Computed values

formula	symmetry	system	theory	remark	result
BaZnO$_2$	P3$_1$21	-2% uniaxial strain along [1-100]	rigid-ion Morse (force field)	-	E$_{strain}$ 1.560 meV/atom; longitudinal stress in uniaxial tension (+) or compression (−) -1.451 GPa
Ba$_3$In$_2$O$_6$	I4/mmm	+1% uniaxial strain along [110]	PBEsol	-	E$_{strain}$ 0.826 meV/atom; longitudinal stress in uniaxial tension (+) or compression (−) 1.548 GPa
ε-Bi$_2$O$_3$	Pccn	+3% biaxial strain in the (100) plane, other dimensions held	LDA	-	E$_{strain}$ 10.71 meV/atom; ⟨σ$_∥$⟩ (tension positive) 3.143 GPa
AlB$_4$N$_3$P$_2$	R3m	-2% biaxial strain in the (0001) plane	r2SCAN	-	E$_{strain}$ 13.33 meV/atom; ⟨σ$_∥$⟩ (tension positive) -11.87 GPa
CaAu$_2$AgZn$_2$	P-3m1	-2% biaxial strain in the (0001) plane	MACE-MPA-0 (machine-learned potential)	-	E$_{strain}$ 6.556 meV/atom; ⟨σ$_∥$⟩ (tension positive) -2.664 GPa
KRhSe$_2$	R3m	+1.5% biaxial strain in the (0001) plane	PET-OMAD-S (machine-learned potential)	-	E$_{strain}$ 3.511 meV/atom; ⟨σ$_∥$⟩ (tension positive) 1.704 GPa
Mg$_6$NiPtPd$_4$	I4/mmm	+1.6% uniaxial strain along [001]	MACE-MPA-0 (machine-learned potential)	doubtful: it relaxed to a cell whose proportions differ from the given one's by over 8%	E$_{strain}$ 0.399 meV/atom; longitudinal stress in uniaxial tension (+) or compression (−) 0.480 GPa
spinel CdIn2O4	Fd-3m	-1% uniaxial strain along [001]	r2SCAN	-	E$_{strain}$ 0.368 meV/atom; longitudinal stress in uniaxial tension (+) or compression (−) -0.834 GPa
Ga$_3$AlPAs$_3$	Pmm2	+1.5% biaxial strain in the (001) plane, other dimensions held	GFN1-xTB (tight binding)	-	E$_{strain}$ 4.012 meV/atom; ⟨σ$_∥$⟩ (tension positive) 1.840 GPa
RhSn$_2$	I4/mcm	+2% biaxial strain in the (110) plane	MACE-MPA-0 (machine-learned potential)	-	E$_{strain}$ 9.739 meV/atom; ⟨σ$_∥$⟩ (tension positive) 3.685 GPa
HgZn2Te3	P3m1	+1.2% shear strain between [1-100] and [11-20]	r2SCAN	-	E$_{strain}$ 0.305 meV/atom; tangential stress 0.265 GPa
CdHgZn$_2$Se$_4$	P-42m	+1.5% shear strain between [110] and [001]	MACE-MPA-0 (machine-learned potential)	-	E$_{strain}$ 0.472 meV/atom; tangential stress 0.374 GPa
Mg$_2$Ga$_3$AlO$_8$	R3m	-0.75% biaxial strain in the (0001) plane	PBEsol	-	E$_{strain}$ 1.370 meV/atom; ⟨σ$_∥$⟩ (tension positive) -2.922 GPa
ZnSiN$_2$	P3m1	+1.5% uniaxial strain along [11-20]	PBEsol	-	E$_{strain}$ 1.696 meV/atom; longitudinal stress in uniaxial tension (+) or compression (−) 3.777 GPa
BaNb$_2$O$_6$	C2/m	-2.4% uniaxial strain along [001], other dimensions held	SevenNet-l3i5 (machine-learned potential)	-	E$_{strain}$ 4.073 meV/atom; longitudinal stress in uniaxial tension (+) or compression (−) -3.462 GPa
SiO$_2$	I-42d	+3% uniaxial strain along [110]	PBEsol	-	E$_{strain}$ 2.044 meV/atom; longitudinal stress in uniaxial tension (+) or compression (−) 1.449 GPa